First-principles data

When Ca16HfGe15N32 [I-4] is calculated with r2SCANh, the calculated Eg is 4.09 eV. We ran RPBE on the (111) facet of Pd₂₁Mn₁₁ [P4/mmm] and found that its ΔE_H (RPBE) is -0.36 eV. We ran r2SCAN+rVV10 on In₄Sb₃P [Pmm2] and found that its bulk elastic modulus is 50 GPa. When the (151) surface of V2B3 [Cmcm] is calculated with r²SCAN, the surface energy is 3.12 J/m2. We ran r²SCAN on the (101) facet of Cu₂CaSi₂ [I4/mmm] and found that its surface energy is 1.29 J/m2. We ran r2SCAN+U on the (100) facet of Mn₄Sr₇O₁₅ [P2₁/c] (remark: with the NH3 split) and found that its NH₃ adsorption energy at a metal or metalloid cation site is -1.08 eV. We ran r2SCAN+U on the (001) surface of CaV4O9 [P4/n] and found that its H₂O adsorption energy at a metal or metalloid cation site is -0.87 eV, its CO adsorption energy at a metal or metalloid cation site is -0.33 eV and its adsorption energy difference (CO minus H₂O) at a metal or metalloid cation site is 0.54 eV. We ran PBEsol on Al₂Y₅O₂ [Imma] and found that its formation energy from the elements is -1.47 eV atom⁻¹. We ran r²SCAN on VTaI₆ [R3] and found that its bulk elastic modulus is 8 GPa. We ran r2SCAN+rVV10 on the (110) facet of Al₂GeTe [I4̄2d] and found that its ionisation energy is 5.05 eV. We ran r2SCAN+rVV10 on the (102) facet of AgCuCa₃ [P2₁/m] and found that its electron work function is 2.63 eV. We ran r²SCAN on Tc₂WAs₁₂ [C2/c] and found that its formation energy from the elements is -0.11 eV atom⁻¹. We ran HSE06 on Zn3TeO6 [R-3] and found that its magnetization M is 0.00 μB per atom. When K2SnSe3 [P-1] is calculated with HSE06, the calculated smallest direct band-gap energy Eg,dir is 2.61 eV and the calculated E_gap with SO coupling is 2.55 eV. When AuBi2 [I4/mmm] is calculated with r2SCAN+rVV10, the magnetization M is 0.00 μB per atom. When a Sb dopant on a Si site (Sb_{Si}) in Zn₂GeSiP₄ [I4̄] is calculated with r2SCAN, against HSE06's band edges, the depth of the donor charge transition level from the CBM is 0.23 eV and the energy separation between the deepest defect level and the nearest band edge is 0.23 eV.